Computed values

r2SCAN run on CaCu3Al2 in Cmcm finished: atomic volume = 17.0 Å³ per atom